With r2SCAN on r2SCAN+rVV10 geometries, we obtain for a surface Ru atom (bonded to H and 9 Ru; level with the adsorbate-free surface's top heavy atom; one of 2 alike) beside reacted PhSH (split into C6H5S (on Ru) and H (on Ru)) on bare Ru(0001) (coverage 0.99 per nm²) (remark: other products may be lower) a Bader charge of Ru (ground state) of 0.06 e, a Bader charge of Ru (with the core hole, counting its charge) of -0.22 e and a range of the initial-state Ru 3d5/2 shifts over the like atoms (highest less lowest) of 0.09 eV. With ωB97M-V//ωB97X-D3(BJ), we obtain for the gas-phase dissociation nHexNH2⁺ → NH2CH2CH2CH2CH2⁺ (rearranged) + C2H5 (parent molecule: hexylamine) (remark: not checked against measurements) a dissociation energy at 0 K of 0.30 eV. Calculations on Sn on As's site in zinc-blende AlAs in F-43m with r2SCAN with HSE06 band edges (remark: such peaks were too low in GaN; this method missed its lab check on levels) yield an emission peak if radiative (electron capture at charge 0) of 0.88 eV. With DFT (r2SCAN), we obtain for Pca2₁ Hf0.5Zr0.5O2 with 3.12% Zn on cation sites, compensated by vacancies on 1.56% of O sites (ε_biax = -2%, (111) film, one Zr16Hf15ZnO63 SQS, monodomain, axes: 1 long, 3 along P (P = 0 in fluorite)) (remark: not checked against measurements) a piezoelectric constant d33,f of a clamped film (along its normal) of -3.77 pm/V.